Computed values

HSE06 gives Ga on W's site in WO3 in P21/c (remark: this charge state isn't settled) a distance from the Ga atom to its nearest neighbour, O (charge +2) of 1.79 Å, a displacement of the Ga atom from the lattice site (charge +2) of 0.79 Å, a distance from the Ga atom to its nearest neighbour, O (charge +1) of 1.81 Å, a displacement of the Ga atom from the lattice site (charge +1) of 0.66 Å, a distance from the Ga atom to its nearest neighbour, O (charge -3) of 1.89 Å and a displacement of the Ga atom from the lattice site (charge -3) of 0.07 Å.
CCSD(T)//ωB97X-D3(BJ) gives gaseous TiCpBr (name: bromo(cyclopentadienyl)titanium) (remark: not checked against measurements; a ground state's spin is unsure) an adiabatic electron affinity of 0.61 eV and an anion vertical detachment energy of 0.65 eV.
scalar-relativistic r2SCAN predicts that a pair of neutral Li and Na atoms in vacuum (lowest electronic state found, spin-unrestricted) has an expectation value of S² (1.2 Å apart) of 0.00, an expectation value of S² (1.3 Å apart) of 0.00, an expectation value of S² (1.4 Å apart) of 0.00, an expectation value of S² (1.5 Å apart) of 0.00, an expectation value of S² (1.6 Å apart) of 0.00 and an expectation value of S² (1.8 Å apart) of 0.00.
CCSD(T)//ωB97X-D3(BJ) gives the gas-phase reaction WCl5 + Si(NH2)(OSiH3)3 → W(NH2)Cl4 + SiCl(OSiH3)3 (second reactant: a molecular model of an amino group on oxide; surface modeled: silicon oxynitride) (remark: not checked against measurements; strong spin-orbit coupling is left out) a reaction enthalpy at 298 K of -59.4 kJ/mol.